Calculated properties

At the RPBE level, a 6-atom Ta cluster on bare TiN(100) (unreacted with the surface) (remark: the same calculation in r2SCAN+rVV10 missed its lab check; a larger cell may hold a lower, longer shape) shows an energy of the heaped or upright form less the flat-lying form of 0.92 eV.
At the r2SCAN+rVV10 level, adsorbed Cu cluster of size n = 4 on Si(110) whose top Si atoms each carry one H (not reacted with the substrate) (remark: this method missed its lab check; rests on an intact structure that is metastable against reacting with the surface) shows an energy of the heaped or upright form less the flat-lying form of -0.42 eV.
According to r2SCAN+rVV10, a 6-atom Au cluster on Ru(0001), with a full layer of H in fcc hollows (not reacted with the substrate) (remark: this method missed its lab check; a larger cell may hold a lower, longer shape; rests on an intact structure that is metastable against reacting with the surface) has an energy of the heaped or upright form less the flat-lying form of -0.11 eV.
At the rev-vdW-DF2 level, a 6-atom Ag cluster on bare α-Al2O3(0001) (unreacted with the surface) (remark: the same calculation in r2SCAN+rVV10 missed its lab check; the flat form isn't level) shows an energy of the heaped or upright form less the flat-lying form of 0.45 eV.
At the r2SCAN+rVV10 level, a 5-atom Ru cluster on Cu(111) (unreacted with the surface) (remark: this method missed its lab check; its magnetic state differs between methods) shows an energy of the heaped or upright form less the flat-lying form of 0.30 eV.
According to HSE06+D3(BJ)//r2SCAN+rVV10, Al_6 cluster on α-cristobalite SiO2(101) with 4.9 single silanols per nm² (not reacted with the substrate) (remark: the same calculation in r2SCAN+rVV10 missed its lab check; may include a change of the surface itself; rests on an intact structure that is metastable against reacting with the surface; the flat form isn't level) has an energy of the heaped or upright form less the flat-lying form of -0.88 eV.
At the HSE06+D3(BJ)//r2SCAN+rVV10 level, Mo_6 supported on single-layer h-BN (not reacted with the substrate) (remark: the same calculation in r2SCAN+rVV10 missed its lab check; the program warned about an electronic state) shows an energy of the heaped or upright form less the flat-lying form of -2.13 eV.
According to r2SCAN+rVV10, adsorbed Rh cluster of size n = 2 on an isolated MoS2 monolayer with a 1/16 fraction of S vacancies in its top S plane (not reacted with the substrate) (remark: this method missed its lab check; only one of the forms has an atom in the vacancy) has an energy of the heaped or upright form less the flat-lying form of 3.31 eV.
At the GGA-PBEsol level, Nb_4 cluster on monolayer WSe2 (not reacted with the substrate) (remark: the same calculation in r2SCAN+rVV10 missed its lab check) shows an energy of the heaped or upright form less the flat-lying form of -0.44 eV.
According to HSE06+D3(BJ)//r2SCAN+rVV10, Ru_6 cluster on monolayer WS2 (not reacted with the substrate) (remark: the same calculation in r2SCAN+rVV10 missed its lab check; the program warned about an electronic state; its magnetic state differs between methods; the flat form isn't level) has an energy of the heaped or upright form less the flat-lying form of -2.05 eV.
According to GGA-PBEsol, Ta_4 cluster on the clean MgO(100) surface (not reacted with the substrate) (remark: the same calculation in r2SCAN+rVV10 missed its lab check) has an energy of the heaped or upright form less the flat-lying form of 1.01 eV.